At the r2SCAN level, NbRu₂In [Fm-3m, no. 225] shows a heat of formation of -0.37 eV/atom.